Calculated properties

r²SCAN predicts that an O atom (bonded to 1 In and 3 Zn; 3.86 Å from the defect) at an O vacancy holding two H (charge +2; as one H on metal and a hydroxyl; the missing O was bonded to 2 In and 1 Ga; nearest metals Ga at 1.8 Å, In at 2.2 Å, In at 2.4 Å, Ga at 3.4 Å and Zn at 3.5 Å) in amorphous In-Ga-Zn-O (In:Ga:Zn = 3:1:2) (remark: such values missed their lab check; a learned potential made the glass; the sign means little, as η is near 1) has a ¹⁷O quadrupolar coupling constant C_Q of 2.71 MHz and a quadrupolar asymmetry parameter ηQ of 0.99.
ωB97M-V//ωB97X-D3(BJ) gives electron-impact ion-pair formation from gas-phase B(NH2)3 yielding B(NH2)2⁺ and NH2⁻ (remark: not checked against measurements) a minimum energy thermochemically required for the reaction at 0 K of 10.40 eV.
rev-vdW-DF2//r2SCAN+rVV10 predicts that the etch step *NbOF + *F → NbOF2(g) (the Nb is an adatom, and takes F from the terrace) on F-covered Nb(110) (3.3 F atoms per nm² on the terrace) (1.23 nm² cell) (remark: not checked against measurements; a higher saddle may lie on the way; the open-shell product is less sure) has a max_(i<j) (Ej − Ei) along the reaction path, including desorption of 4.41 eV.
r2SCAN + Landauer transport predicts that the symmetric [1-10] tilt boundary Σ19 (116) with Ti solute in its core in body-centred cubic Mo (substituting for Mo, 1.63 solute atoms per nm²) (remark: this method missed its lab check on pure metals' clean boundaries; may not be converged) has a ΔRA relative to the clean boundary of -0.014 fΩ m², an areal resistance of 0.837 fΩ m², a mean electron reflection probability of 50.8 % and an area-normalized Landauer conductance of 0.6070 ×10¹⁵ S/m².
HSE06 gives As on S's site in free-standing monolayer 2H-WS2 (remark: such sites, shapes and spins missed their lab check) a minimum As–W distance for defect charge +1 of 2.57 Å, a Bader net charge on arsenic in charge state +1 of -0.23 e, a spin magnetic moment per supercell, charge state 0 of 1 Bohr magnetons, a minimum As–W distance for defect charge 0 of 2.55 Å, a Bader net charge on arsenic in charge state 0 of -0.28 e and a spin magnetic moment per supercell, charge state -1 of 0.0 Bohr magnetons.
PBE0-D3(BJ)//ωB97X-D3(BJ) gives the gas-phase dissociative ionization e⁻ + MoCl4(NEt2) → MoCl4⁺ + NEt2 + 2 e⁻ (remark: not checked against measurements) a minimum energy thermochemically required for the reaction at 0 K of 10.60 eV.
r2SCAN-D4//ωB97X-D3(BJ) predicts that gaseous RhCl3 (name: rhodium trichloride) (remark: not checked against measurements; a ground state's spin is unsure; not a one-electron transition, so may not be a spectrum's first strong band) has an anion vertical electron detachment energy (VEDE) of 4.15 eV.
LAK gives CaAuCd [Pnma] (r2SCAN structure, axes b < a < c) a ballistic conductance per unit area across the (111) plane of 0.475 ×10¹⁵ S/m².
r²SCAN gives wurtzite GaN with Ca on 16.7% of the cation sites and Ta on 8.33% of the cation sites (stress-free, one quasi-random Ga36Ca8Ta4N48 cell, single domain) (remark: not checked against measurements) a piezoelectric constant e33 of 0.95 C/m2, a piezoelectric constant e31 of -0.42 C/m2, a piezoelectric constant e15 of -0.29 C/m2 and an effective thin-film piezoelectric coefficient e31,f of -0.81 C/m2.
RPBE + harmonic transition-state theory on rescaled r2SCAN geometries and vibrations gives interstitial Cl diffusion in tantalum(IV) carbide [Fm-3m] (at rest Cl takes a site of C and pushes that atom out, under 1 bar of Cl2, as if the solution stayed dilute and no compound formed) (remark: not checked against measurements; the small cell strains the interstitial, raising its energy; the small cell strains the saddle, raising its energy; a lower path may have been missed) a log10 permeability in atoms/(m·s) at 100 °C of -142.0, a log10 permeability in atoms/(m·s) at 400 °C of -70.9 and a log10 permeability in atoms/(m·s) at 800 °C of -37.9.
LDA gives Lu-doped wurtzite GaN with Lu on 33.3% of cation sites ((0001) film at -1% biaxial strain, one quasi-random Ga32Lu16N48 cell, single domain) (remark: not checked against measurements) a piezoelectric constant e33 of 1.47 C/m2, a piezoelectric constant e31 of -0.59 C/m2, a piezoelectric constant e15 of -0.36 C/m2 and an effective thin-film piezoelectric coefficient e31,f of -1.37 C/m2.
B2GP-PLYP-D3(BJ)//ωB97X-D3(BJ) predicts that the gas-phase dissociative ionization e⁻ + InMe2(OH2) → InMe(OH2)⁺ + CH3 + 2 e⁻ (remark: not checked against measurements) has a minimum energy thermochemically required for the reaction at 0 K of 7.80 eV.
PBEsol + Boltzmann transport with a constant mean free path gives osmium(IV) oxide [P42/mnm] (r2SCAN structure) (remark: not checked against measurements) a [ρ(B) − ρ(0)]/ρ(0) (orbital, B ⊥ J, mean of three axes, Bλ = 100 T nm) of 1.4 %, a [ρ(B) − ρ(0)]/ρ(0) (orbital, B ⊥ J, mean of three axes, Bλ = 1000 T nm) of 34 %, a longitudinal orbital MR (three-axis average, field × mean free path = 100 T nm) of 1.1 % and a longitudinal orbital MR (three-axis average, field × mean free path = 1000 T nm) of 18 %.
PBE0-D3(BJ)//ωB97X-D3(BJ) gives the gas-phase dissociative electron attachment e⁻ + InH3(NCMe) → InH2(NCMe) + H⁻ (NCMe: acetonitrile) (remark: not checked against measurements) a minimum energy thermochemically required for the reaction at 0 K of 2.42 eV.
rev-vdW-DF2//r2SCAN+rVV10 gives the removal of one surface atom as NH3(g) on H adsorbed on clean AlN(10-10), coverage 6.5 nm⁻² (0.93 nm² cell) (remark: not checked against measurements; an upper bound) an energy cost of removal at the easiest site found, with any ligands abstracted from the surface of 5.70 eV.
transition-state theory on rev-vdW-DF2//r2SCAN+rVV10 gives thiophene adsorbed on clean tungsten (110) surface (1.13 nm² cell, gas at 10 Pa) (remark: this method missed its lab check on desorption) a common logarithm of the fraction of sites occupied by the intact molecule at equilibrium at 250 °C, disregarding reactions of 0.0.
r²SCAN gives an O–H defect pair (O_i–H_i) in monoclinic zirconium(IV) oxide (charge -1, atom: O with 1 H at 0.97 Å, 3 Zr at 2.19 to 2.38 Å and 6 O at 2.32 to 2.65 Å, part of the defect) a net Bader charge on O in the ground state of -1.32 e.
scalar-relativistic PBE0 gives the molybdenum–antimony neutral-atom pair in isolation (lowest electronic state found, relative to the separate atoms) (remark: not checked against measurements) an E_int at R = 2.4 Å of -1.779 eV.
r2SCAN on r2SCAN+rVV10 geometries gives a free-standing (001) film of 5 cation layers cut from non-polar orthorhombic (Pbcn) Hf0.5Zr0.5O2 (indexed on a 5.0 × 5.7 × 5.2 Å cell, Hf and Zr in alternate planes, bare) (remark: not checked against measurements) a surface energy (mean of both faces) of 1.7 J/m^2, a ΔE_tot w.r.t. the bulk P21/c phase of 715.0 meV per cation, an E_rel of the parent crystal (reference: bulk monoclinic P21/c) of 107.5 meV per cation and an absolute electrostatic potential energy difference between the vacuum regions on either side of the slab of 0.00 eV.
HSE06-D3(BJ)//r2SCAN+rVV10 gives the reaction H* + H* → H2(g) (recombinative desorption) at two neighbouring top atoms (Si-H and Si-H) on 4H-polytype SiC(0001) covered by H (0.98 nm² cell) (remark: r2SCAN+rVV10 missed its lab check on barriers; a spin crossing wasn't calculated; a structure isn't fully relaxed; its electronic state is in doubt) a reverse barrier from the adsorbed products of 0.01 eV.
r2SCAN+rVV10 gives an N atom (in Cl4H5HfN3Ta; bonded to H, Ta and Hf) of the adsorbed product of the step Hf-N-H* + TaCl5 → Hf-N-TaCl4* + HCl (earlier: HfCl4 binds at N-H and loses Cl as HCl, then NH3 replaces the grafted group's Cl with NH2, releasing HCl (three times)) on β-Si3N4(0001) surface with 6.0 NH2 and 6.0 NH groups per nm² (coverage 0.67 per nm²) (remark: the product may have lower forms) a N–H bond length of 1.01 Å, a N–Ta bond length of 1.90 Å, a N–Hf bond length of 2.16 Å and a height along the surface normal, measured from the adsorbate-free slab's topmost heavy atom of 1.2 Å.
scalar-relativistic r2SCAN gives the chlorine–lutetium neutral-atom pair in isolation (lowest electronic state found, relative to the separate atoms) (remark: not checked against measurements) an E_int at R = 0.3 Å of 7074.2 eV, an E_int at R = 0.35 Å of 4720.4 eV, an E_int at R = 0.4 Å of 3268.8 eV, an E_int at R = 0.45 Å of 2308.9 eV, an E_int at R = 0.5 Å of 1650.5 eV and an E_int at R = 0.6 Å of 893.9 eV.
r²SCAN gives a regular Al-O bond near the interface of amorphous Al2O3 on β-Ga2O3(-201) (1.7 Å into the amorphous Al2O3 from interface 1, total charge 0, reaction: among the atoms of Al-O + H2, a step that breaks Al-O and forms Al-H) (remark: one path at one site in one model; a more direct path may be much lower; an end point may not be fully relaxed; the path dips below its start; only H's modes are counted, with one too many at the saddle; not checked against measurements) a ZPE correction to the forward barrier (H) of -0.086 eV, a zero-point energy correction to the forward activation energy, with deuterium of -0.061 eV, a ZPE correction to the reverse activation energy (H) of -0.094 eV, a change in reverse barrier height due to zero-point energy, D case of -0.066 eV, a zero-point vibrational energy (ZPVE) correction to the energy of reaction, with H of 0.008 eV and a ZPE correction to the reaction energy (D) of 0.006 eV.
transition-state theory with Eckart tunneling on ωB97M-V//ωB97X-D3(BJ) gives the gas-phase protolysis Si(CH3)4 + HCOOH → Si(CH3)3(OCHO) + CH4 (remark: this method missed its lab check on rates) a log10 rate constant (cm3 molecule-1 s-1, 100 °C, high-P limit) of -37.8, a log10 rate constant (cm3 molecule-1 s-1, 200 °C, high-P limit) of -32.9, a log10 rate constant (cm3 molecule-1 s-1, 300 °C, high-P limit) of -29.6 and a log10 rate constant (cm3 molecule-1 s-1, 400 °C, high-P limit) of -27.3.
PBE0-D3(BJ)//ωB97X-D3(BJ) predicts that electron-impact ion-pair formation from gas-phase SnCl3(OH) yielding SnCl3⁺ and OH⁻ (remark: not checked against measurements) has a minimum energy thermochemically required for the reaction at 0 K of 10.56 eV.
PBEsol on r2SCAN+rVV10 geometries predicts that a shorted capacitor of wurtzite Al0.67Sc0.33N (0001) on Pt(111) and under Ti-ended TiN(111) (8 cation planes thick, ordered alloy with zigzag chains of the rarer cation, fcc Pt and rock-salt TiN strained to fit the film, abrupt single-domain model) (remark: not checked against measurements; the top electrode is strained by up to 5.6%) has a ΔΦBn (mean of top and bottom interfaces, up minus down polarization) of 0.27 eV and an up-polarity energy with respect to down polarity of 2.94 J/m^2.
r2SCAN+rVV10 predicts that orthorhombic Pca2₁ HfO2 ((011) film at -3% biaxial strain) has a cell volume normalised by the number of cation sites of 32.04 Å3, a mean polar off-site displacement of the anion sublattice from fluorite of 0.301 Å and a mean biaxial stress (tension positive) of -12.9 GPa.
harmonic transition-state theory on RPBE//rev-vdW-DF2 gives *Ta(CH3)Cl → *Ta(CH3) + *Cl on TaSi2(10-12) (Si-terminated) a log10 of the forward rate constant in s⁻¹ at 200 °C of 7.1, a log10 of the forward rate constant in s⁻¹ at 300 °C of 8.3, a log10 of the forward rate constant in s⁻¹ at 400 °C of 9.1 and a base-10 logarithm of the per-site reverse rate constant in s⁻¹ at 300 °C and unit coverages of 9.7.
r²SCAN predicts that a Si dangling bond (backed by two Ge and one Si) near the interface of HfO2/SiO2 on Si0.75Ge0.25(001) strained to Si (0.6 Å into the Si0.75Ge0.25 from interface 4, the lower (001) face of Si0.75Ge0.25 against SiO2, total charge +1, reaction: Si-H + H on an anion → bare Si + H2) (remark: one path at one site in one model; only H's modes are counted; the same calculation in HSE06 missed its lab check) has a ZPE correction to the forward barrier (H) of -0.153 eV, a zero-point energy correction to the forward activation energy, with deuterium of -0.109 eV, a ZPE correction to the reverse activation energy (H) of 0.009 eV, a change in reverse barrier height due to zero-point energy, D case of 0.007 eV, a zero-point vibrational energy (ZPVE) correction to the energy of reaction, with H of -0.163 eV and a ZPE correction to the reaction energy (D) of -0.115 eV.
RPBE//rev-vdW-DF2 gives Nb(CO)2* → Nb(CO)* + CO* on Si-terminated NbSi2(10-12) (remark: this method puts whole depositions too far uphill; the surface itself rearranges) a ΔE of reaction with adsorbates at infinite separation of 0.28 eV.
ωB97M-V//ωB97X-D3(BJ) gives the gas-phase ion-pair formation e⁻ + As(SiMe3)Cl2 → AsCl2⁻ + SiMe3⁺ + e⁻ (remark: not checked against measurements; a ground state's spin is unsure) a minimum energy thermochemically required for the reaction at 0 K of 7.09 eV.
CCSD(T)//ωB97X-D3(BJ) predicts that gaseous PtCl4 (name: platinum tetrachloride) (remark: not checked against measurements; a ground state's spin is unsure) has an adiabatic ionization energy (AIE) including structural rearrangement of the cation of 10.44 eV.